Calculated properties

r2SCAN meta-GGA predicts that Ca3Lu2CrFe4C10 (Amm2) has a mean atomic volume of 12.5 Å3/atom.